Compound & Symmetry & Method & Remark & Energy of mixing from Al2Cu and In2Cu in the I4/mcm structure [meV/atom] \\
\hline
orthorhombic Al3 Cu2 In1 & Fmm2 & LDA & doubtful: it includes the strain energy of another functional's geometry & 49.63 \\